Simulation summary

Formula; Space group; Theory; Volume per atom [Å³ per atom]
Mn4FeAl5Si5; I4mm; r²SCAN; 11.9